crystal; symmetry; system; method; remark; result
PtPdSe2S2; -; sheet, -0.8% biaxial strain in its plane; PBE; doubtful; direction-averaged hole mass m_h (harmonic mean) 1.058 m_0
Al2PAs; Cc; -; PBEsol; -; "direction-averaged hole mass m_h (harmonic mean) 0.314 m_0; energy relative to the ordered Cm structure 0.000 meV per atom"
GaScP2O8; P-4, tetragonal; +1% biaxial strain in the (001) plane; r²SCAN; doubtful; direction-averaged hole mass m_h (harmonic mean) 5.629 m_0
LiMgP; P-62m, hexagonal; -; PBE; -; "direction-averaged hole mass m_h (harmonic mean) 0.331 m_0; Hill shear modulus 43.48 GPa; E_VRH 104.8 GPa; elastic stiffness coefficient c11 122.6 GPa; elastic stiffness coefficient c12 26.46 GPa"